Simulation summary

Crystal	Symmetry	Functional	Volume [Å³ per atom]
ZnCuAgSiSe₄	I-4	r²SCAN	22.6